Simulation summary

Th3P4-type Th3As4 by r²SCAN+rVV10 -> ΔHf -1.57 eV/atom